Simulation summary

compound	space group	system	expt.	functional	remark	result
Pb4SSe2Te	C2/m	-1% uniaxial strain along [010]	-	GGA-PBEsol	-	energy relative to the unstrained cell 0.521 meV/atom; uniaxial stress, positive in tension -0.563 GPa
Ge7C	P3m1	-	-	GFN1-xTB (tight binding)	-	volume 21.5 Å³ per atom
Cu2GaScO4	P-3m1	-	-	GGA-PBEsol	-	elastic constant C33 440.5 GPa; elastic constant C44 22.88 GPa
Nb-Mo-Ir-Pt compound Nb2Mo4IrPt	Pm	-	-	LDA	without LO-TO splitting	highest zone-center phonon frequency 308 cm⁻¹
ordered Mo0.5W0.5O3	Amm2	(001) plane strained biaxially by -0.8%	-	HSE06@PBE	-	calculated band gap 3.07 eV
SiO2	P3221	9 GPa	SiO2 (α-quartz (low quartz), P3121) at ambient pressure: density = 2.65 g/cm³	GGA-PBEsol	-	density 3.081 g/cm³; mean distance to the nearest neighbour 1.612 Å; shortest distance from Si to another atom 1.612 Å
tantalum tungsten molybdenum phosphide TaWMoP3	P3m1	-	-	GGA-PBEsol	-	formation energy -0.74 eV per atom
Ba-Sn compound Ba3Sn2	P43212	uniaxial strain ε = -0.5% along [001]	-	PBE0@PBE	doubtful: the k-points may have missed a band edge, or a crossing of bands	calculated band gap 1.45 eV
ReSSe	P63mc	-	-	LDA	-	formation energy -0.32 eV per atom
ThAs	Pm-3m	-	-	GGA-PBEsol	-	formation energy -1.16 eV per atom
indium scandium aluminum nitride In2ScAlN4	Pm	-	-	PET-OMat-S (machine-learned potential)	-	lowest optical phonon at the zone centre (negative if imaginary) 96.26 cm⁻¹
copper zinc sulfide CuZnS2	P3m1	(0001) plane strained biaxially by +1%	-	PET-MAD-S 1.6 (machine-learned potential)	-	volume 18.7 Å³ per atom